formula  symmetry  theory  surface energy σ [J/m²]
SSeTi (0001) surface  P6_3mc, hexagonal  r²SCAN+rVV10  0.18